Formula & Symmetry & Case & Functional & Remark & Result \\
\hline
CaZrV₂O₈ & I-4m2, tetragonal & - & SevenNet-l3i5 (machine-learned potential) & - & B0 130 GPa \\
Ga₂AlInP₃As & Cm, monoclinic & - & GFN1-xTB (tight binding) & - & B0 70 GPa \\
SrSiAs₂ & - & (110) film, roughly 10 angstroms thick, using the ordered phase's crystallographic axes, outermost arsenic atoms replaced by bismuth & HSE06 & - & calculated direct band gap 1.592 eV \\
TiWNiCu & P4mm, tetragonal & point defect Zr_{Ti}, Zr doping level: 25% & SOGGA & - & spin polarization around the Fermi energy 0.93 % \\
HgZn4S2Te3 & Cm & (010) surface, 4.1 Å film & r2SCAN+SOC & doubtful: it includes the strain energy of another functional's geometry & surface formation energy 0.22 J/m^2 \\
PdAu₄In & C2/m, monoclinic & (100) surface plane, film 17.4 angstroms in thickness & r2SCAN+SOC & - & WF 4.96 eV \\
Ga₇P₂As₂Sb₃ & Cm, monoclinic & point defect Ge_{Sb} (site 1 of 3), 1 of 9 replaced & LDA & doubtful: it includes the strain energy of another functional's geometry & substitutional energy 0.15 eV \\
wolframite-type ScTaO₄ & - & point defect Pt_{Sc}, Pt doping level: 25% & PBEsol+SOC & - & M_tot per cell 0.943 μB; maximum site-projected spin moment 0.509 μB; largest absolute orbital contribution to an atom's magnetic moment 0.115 μB \\
Pd₇In & I4/mmm, tetragonal & - & PBEsol & - & DOS near EF (about ±0.2 eV) 1.276 states/eV per atom; shear modulus (VRH average) 52.67 GPa; modulus of elasticity (Hill average) 144.6 GPa; elastic tensor component C11 222.6 GPa; elastic tensor component C12 174.3 GPa; elastic tensor component C13 169.3 GPa \\
Ta₂Fe₃Ga & P6₃/mmc, hexagonal & (10-10) surface plane, film 4.2 angstroms in thickness & r²SCAN & - & ⟨dNN⟩ 2.453 Å; extent of the slab's atomic coordinates along the surface normal 3.394 Å; closest atom–atom distance 2.262 Å \\
Rb₂IrO₂F₄ & C2/m, monoclinic & - & r²SCAN & - & maximum site-projected spin moment 0.358 μB \\
MgSn2ZnO4 & Pm & neutral O vacancy (site 1 of 4), 32-atom cell, from the pure elements & TM & doubtful: it includes the strain energy of another functional's geometry & formation energy 4.25 eV \\